{"compound": "Li8Cd4Sn3Pd", "space_group": "Pm-3m", "method": "LAK", "remark": "doubtful: it includes the strain energy of another functional's geometry", "energy of mixing ΔE_mix (reference states: Li₂CdPd and Li₂CdSn, both in space group Fm3̄m) [meV per atom]": 13.24}